DFT results

Ag1 Al5(100) slab in C2/m, monoclinic, 7.1 Å thick film by PBEsol => surface energy γ 0.92 J m-2
ZrNi, (001) film, about 8 Å thick, with Pt for the outermost Ni by PBE => density of electronic states g(E) within roughly 0.2 eV on either side of the Fermi level 0.910 states/eV per atom
Co4HfZrSiGe3 in Amm2 by MACE-MPA-0 (machine-learned potential) => volume per atom 14.3 A^3/atom
ordered BiSbSe₁.₅Te₁.₅ in Cm, monoclinic, freestanding sheet, 2 ML by r2SCAN+rVV10 (remark: doubtful) => EA 5.00 eV
ordered Al₀.₅Ga₀.₅As in Cm, monoclinic, neutral point defect V_{As} (site 4 of 4), 36-atom simulation cell by r2SCAN => highest spin moment of any atom 0.137 Bohr magnetons
Co1 Cu1(100) slab in C2/m, monoclinic, 12.3 Å thick film by PBE => mean nearest-neighbour (NN) spacing 2.435 Å, vertical distance between the film's topmost and bottommost nuclei 10.42 Å, shortest interatomic distance 2.380 Å
VNbO4 in I-4m2, (100) surface, 3.9 Å film by PBEsol => calculated bandgap 0.00 eV
Au1 Cu1 Sn2 in R3, rhombohedral, point defect Zn_{Au} (site 1 of 3), substitution level 1/6 by PBEsol => a-axis length 7.373 Å, length of lattice vector c 15.55 Å, average bond length at the dopant site (8 nearest neighbors) 2.737 Å, relative change in volume per atom -0.575 %
ordered Sc₀.₆Ga₀.₄N(110) slab in I4/mmm, tetragonal, 6.6 Å thick film by PBEsol => mean nearest-neighbour (NN) spacing 2.119 Å, vertical distance between the film's topmost and bottommost nuclei 4.399 Å, shortest interatomic distance 2.036 Å
Co2InSb in P21 by PET-OMat-S (machine-learned potential) => ΔHf 0.13 eV atom⁻¹
Co3 Cu2 in C2/m, monoclinic by PBEsol => a-axis length 7.832 Å, unit-cell parameter b 3.483 Å, length of lattice vector c 5.548 Å, ρ 9.374 g/cm^3, mean nearest-neighbour (NN) spacing 2.432 Å, conventional unit-cell parameter β 134.7 deg
wurtzite InSb(101̄0) slab, 4.0 Å thick film by PBE => IP 4.83 eV [observed: InSb (F-43m): ionisation energy = 4.77 eV (photothreshold)]
CdTeMoO6 in P-421m, sheet, 1 layer by LDA => IP 8.37 eV
ordered Ge₁.₅Si₁.₅N₄ in R3, rhombohedral, neutral point defect V_{Ge}, 28-atom simulation cell by PBEsol => net μ_spin per cell 4.001 Bohr magnetons
Cd1 Sn2 Te3(101̄0) slab in P3̄m1, trigonal, 7.8 Å thick film by WC => IP 4.56 eV
B19 MoIr(100) slab in Pmma, orthorhombic, 11.1 Å thick film by PBE => calculated bandgap 0.00 eV [observed: bulk MoIr (Pmma): band gap = 0 eV (a metal, no gap)]
ordered BiSbS₀.₅Te₂.₅ in P1̄, triclinic, neutral point defect S_{Sb}, 30-atom supercell, referenced to the pure elements by PET-OMat-S+D3(BJ) (machine-learned potential) => formation energy 1.05 eV
ordered Sn₀.₅Ge₀.₅O₂(100) slab in Cmmm, orthorhombic, 6.5 Å thick film by HSE06@PBE => calculated direct gap Eg,dir 2.702 eV
Sb3GaSeS3Te2, sheet by PBEsol (remark: doubtful) => IP 4.90 eV
Cd2 Pb2 S5 Sn1(112̄0) slab in R3m, rhombohedral, 8.0 Å thick film by HSE03 => IP 5.11 eV
clausthalite (PbSe), (110) surface plane, 4.4 Å thick film by revTPSS => EA 3.13 eV [observed: PbSe (Fm-3m): electron affinity = 4.2 eV]
Ag1 Al1(112̄0) slab in P6̄m2, hexagonal, 10.2 Å thick film by PBEsol => density of electronic states g(E) within roughly 0.2 eV on either side of the Fermi level 0.284 states/eV per atom
BaSrZrSnO6 in Pmmm by PBEsol => mean high-frequency relative permittivity 4.528, n∞ (orientational average) 2.128
ordered Ga₀.₇₅Al₀.₂₅Sb₀.₅As₀.₅ in P4̄m2, tetragonal, point defect Pb_{Al}, substitution level 1/4 by PBEsol => ΔE_sub 1.24 eV